Compound & Space group & Theory & Result \\
\hline
AgYBaTe2S & Cmcm & r²SCAN+rVV10 & rms vibrational amplitude of silver along a single axis at T = 298 K 0.126 Å; rms vibrational amplitude of barium along a single axis at T = 298 K 0.105 Å; rms vibrational amplitude of yttrium along a single axis at T = 298 K 0.096 Å; rms vibrational amplitude of tellurium along a single axis at T = 298 K 0.097 Å; rms vibrational amplitude of sulfur along a single axis at T = 298 K 0.100 Å \\
TiHf2N & Immm & r2SCAN & rms vibrational amplitude of hafnium along a single axis at T = 298 K 0.063 Å; rms vibrational amplitude of titanium along a single axis at T = 298 K 0.069 Å; rms vibrational amplitude of nitrogen along a single axis at T = 298 K 0.066 Å \\